Computed values

r2SCAN gives a N interstitial defect in gold (Au) [Fm-3m, cubic] (energetically preferred site, N with 4 neighboring Au) a shortest N-Au interatomic distance of 2.07 angstrom and a N offset from the nearest ideal Au position of 1.78 angstrom.